Cd2SeTe in P3m1 | PET-OMat-S (machine-learned potential) | volume 33.1 Å^3/atom
Li4PbSe2I2 in P4/mmm, Sb substituting for Se, 12.5% Sb | PBE | net spin magnetic moment per cell 1 Bohr magnetons | maximum spin magnetic moment on a single atom 0.415 Bohr magnetons
cubic SbNa3(110) surface, 5.3 Å thin film | AM05 | calculated band gap Eg 0.59 eV [experiment: SbNa3 (hexagonal, P63/mmc): band gap = 1.1 eV (n-type photocathode)]
Ni2HfSi2(100) surface in I4/mmm, 7.5 Å thin film | PBE | vacuum work function 4.67 eV
K3Cl2Br in Immm | PBE0@PBE | calculated band gap Eg 6.56 eV
Mo2W2Se7Te in P3m1, neutral v_Mo (next to 6 Se), periodic cell with 36 atoms | PBE+D3(BJ) (remark: doubtful: the moment doesn't fit the electron count, so bands are partly filled on this k-mesh) | net spin magnetic moment per cell 0.714 Bohr magnetons | maximum spin magnetic moment on a single atom 0.082 Bohr magnetons
SnPtS4 in C2/m | PET-OMat-S+D3(BJ) (machine-learned potential) | arithmetic mean of the Voigt and Reuss shear moduli 27.66 GPa | isotropic Young's modulus in the Voigt–Reuss–Hill (VRH) scheme 68.55 GPa | Poisson's ratio from the Hill-averaged bulk and shear moduli 0.239
InScZnO4 in R3m, (11-20) surface, 6.8 Å film | PBE | calculated Eg (direct) 1.941 eV